Simulation summary

Cu2LuLaO6 in R32, rhombohedral
functional: SevenNet-0 (machine-learned potential)
remark: doubtful: the cell and its end members may not have kept one structure
energy of mixing ΔE_mix (reference states: LaCuO3 and LuCuO3, both in space group R-3c): 15.76 meV per atom